Simulation summary

- TiLi2Cl6 (space group #148): HSE12s calculated Eg 3.8 eV
- TiWTa2 (space group #225): HSE calculated Eg 0.0 eV
- LiVZr (space group #129), at a pressure of 2.5 GPa: GGA-PBEsol calculated Eg 0.0 eV
- BiInTi6 (space group #200): r²SCAN+rVV10 calculated Eg 0.0 eV
- YRhPt (space group Imma): HSE calculated Eg 0.0 eV
- rock-salt CdS (space group Fm-3m), +0.5% uniaxial strain along [110]: GGA-PBEsol (remark: doubtful: the gap is so narrow that the bands may be crossed or inverted) calculated Eg 0.1 eV [measured: unstrained CdS (P63mc): band gap = 2.4 eV (bulk)]
- Pb2Cd2S3Te (space group Pm): HSE calculated Eg 1.7 eV
- AlCuNiTi (space group #216), at a pressure of 4 GPa: HSE calculated Eg 0.0 eV